We ran DFT (LDA) on Ga substituting for Co (next to 9 Co and 3 Pd) in MnFe2Co4Pd2 (space group P3m1) (25% Ga) and found that its electronic DOS in a window of about ±0.4 eV centered on the Fermi energy is 1.281 states/eV per atom, its spin polarisation near the Fermi level is -26.53 %, its net spin magnetic moment per cell is 10.18 μB and its largest single-site spin moment (m_max) is 2.615 μB.
We ran rev-vdW-DF2 on RuCo2Cu (space group I-4m2) and found that its electronic DOS in a window of about ±0.2 eV centered on the Fermi energy is 1.538 states/eV per atom, its average vF is 1.723 10⁵ m/s, its spin polarisation near the Fermi level is -33.20 % and its largest single-site spin moment (m_max) is 1.681 μB.
We ran Hartree-Fock on a neutral In-on-Ga antisite (site 1 of 2) in In2GaSe2S (space group P3m1) (36-atom cell) and found that its theoretical largest spacing between adjacent energy levels near the Fermi level is 6.852 eV and its theoretical energy of the lowest unoccupied state relative to the highest occupied state is 6.852 eV.
When Al2Ga4AsSb5 (space group C2) is calculated with PET-OMAD-S (machine-learned potential), the bulk modulus B0 is 51 GPa.
We ran r2SCAN+SOC on a neutral Sn vacancy (site 2 of 3) in AuCu5Sn3Bi3 (space group P3m1) (36-atom cell) and found that its electronic DOS in a window of about ±0.4 eV centered on the Fermi energy is 0.372 states/eV per atom.
When gamma-MoCuO4 (space group P-1) is calculated with DFT-HSE06, the E_f is -1.51 eV atom⁻¹.
We ran DFT-PBEsol on Ga11AlCr2Ti2 (space group Fmm2) and found that its E_f is -0.24 eV atom⁻¹.
When substitutional tellurium on the selenium site (Te_Se) in ZnHgSSe (space group P222_1) (dopant: Te, 25%) is calculated with DFT-HSE06, the theoretical largest spacing between adjacent energy levels near the Fermi level is 0.894 eV and the theoretical energy of the lowest unoccupied state relative to the highest occupied state is 0.894 eV.
We ran DFT-r2SCAN on the (11-20) surface of Cu2Ta (space group P6/mmm) (film thickness 10.5 Å) and found that its mean NN distance is 2.500 Å, its film thickness t from the outermost nuclear positions is 8.573 Å and its shortest interatomic distance is 2.400 Å.
We ran DFT-r2SCAN on a neutral vacant hydrogen site (Va_H) (2-fold site) in Ti2Ca2BaH14 (space group I4/mmm) (38 atoms per supercell) and found that its net spin magnetic moment per cell is 1 μB and its largest single-site spin moment (m_max) is 0.475 μB.
We ran DFT-HSE06 on substitutional fluorine on the chlorine site (F_Cl) in a sheet of ZrSe2Cl2 (dopant: F, 25%) (remark: doubtful) and found that its electron affinity χ is 3.96 eV.
We ran r2SCAN+rVV10 on a neutral vacant tungsten site (Va_W) (6-fold site) in W2AgYO8 (space group C2/m) (24-atom cell, chemical potentials of the pure elements) and found that its ΔEf is 12.45 eV.
When the (101) surface of Pd4Ni (space group I4/mmm) (8.1 Å film) is calculated with DFT-r2SCAN, the specific surface energy is 1.83 J/m^2.
When substitutional lead on the aluminum site (Pb_Al) in Al3CuZr3Si2 (space group P31m) (1 out of 9) is calculated with r2SCAN+SOC, the electronic DOS in a window of about ±0.4 eV centered on the Fermi energy is 0.384 states/eV per atom.
We ran DFT-r2SCAN on substitutional tin on the vanadium site (Sn_V) in CV2 (space group P-3m1) (dopant: Sn, 16.7%) (remark: doubtful: the average over energy may be far from the value at the Fermi level itself, and can even change the other way) and found that its electronic DOS in a window of about ±0.4 eV centered on the Fermi energy is 0.534 states/eV per atom.
We ran MS-B86bl on the (100) surface of IrRu3 (space group Pmmn) (film thickness 4.3 Å) and found that its theoretical energy band gap is 0.00 eV.
When InKO2 (space group P6_3/mmc) is calculated with DFT-r2SCAN (remark: doubtful), the hole eff. mass (directional harmonic avg.) is 1.750 m0.
When YMg2 (space group I4_1/amd) is calculated with DFT (LDA), the electronic DOS in a window of about ±0.4 eV centered on the Fermi energy is 1.036 states/eV per atom.
When a neutral titanium antisite on the indium site (Ti_In) in ordered Hf4.5Ti0.5In (space group P4/mmm) (24 atoms per supercell) is calculated with DFT-r2SCAN, the electronic DOS in a window of about ±0.4 eV centered on the Fermi energy is 1.107 states/eV per atom.
We ran DFT-HSE06 on a neutral vacant silicon site (Va_Si) (next to 3 Ge and 1 Si) in Sn5Ge4Si3 (space group Cm) (36 atoms per supercell) and found that its electronic DOS in a window of about ±0.4 eV centered on the Fermi energy is 0.124 states/eV per atom.
We ran DFT-r2SCAN on a neutral Sc-on-Ga antisite in Sc2CoGa (space group Fm-3m) (32-atom cell) (remark: not the ground state) and found that its spin polarisation near the Fermi level is -6.07 %, its net spin magnetic moment per cell is 6.511 μB and its largest single-site spin moment (m_max) is 1.647 μB.
When Ga substituting for B in Nb3B2 (space group P4/mbm) (1 in 12) is calculated with PET-OMat-S (machine-learned potential), the substitution energy E_sub is 1.81 eV.
We ran DFT-PBEsol on a neutral vacant silver site (Va_Ag) in CoAgRb2Cl6 (space group Fm-3m) (40 atoms per supercell) (remark: doubtful) and found that its net spin magnetic moment per cell is 1 μB.
We ran DFT-r2SCAN on SrBa3S2H4 (space group Cm) and found that its hole eff. mass (directional harmonic avg.) is 0.701 m0, its GH is 21.96 GPa, its isotropic Young's modulus in the Voigt–Reuss–Hill (VRH) scheme is 55.02 GPa, its formation energy referenced to the P-3m1 phases of Ba2SH2 and Sr2SH2 is 9.795 meV per atom, its Poisson's ratio from the Hill-averaged bulk and shear moduli is 0.253 and its longitudinal wave velocity of the polycrystalline aggregate is 4.168 km s⁻¹.